Simulation summary

transition-state theory on RPBE with PBEsol's prefactor predicts that an adsorbed Fe monomer at a type-B step (triangular microfacet) on Hf(0001) (remark: the same calculation in r2SCAN+rVV10 missed its lab check on barriers; the adatom is metastable, as it's lower once it enters or rearranges the surface; functionals disagree on its spin) has a rate per path of descending the step by a hop (25 °C) of 2.9e-08 s⁻¹, a rate per path of descending the step by a hop (100 °C) of 0.00032 s⁻¹, a rate per path of descending the step by a hop (250 °C) of 13 s⁻¹ and a rate per path of descending the step by a hop (400 °C) of 4600 s⁻¹.